At the revPBE level, an ultrathin sheet of trigonal PtSSe in #164 (2L) shows a calculated E_gap of 0.42 eV.

According to SCAN, the rhombohedral CGeSi₂(112̄0) surface in #160 (thickness t = 10.0 Å) has a calculated E_gap of 0.00 eV.